DFT results

At the r2SCAN solubility by mass action in a pair-diffusion simulation level, 34 nm P-doped Si (4×10²⁰ cm⁻³) on B-doped Si (5×10¹⁸ cm⁻³) after annealing at 1150 °C for 0.001 s with 3 times the interstitial concentration shows an electrically active impurity concentration at the surface of 24.4 10¹⁹ cm⁻³.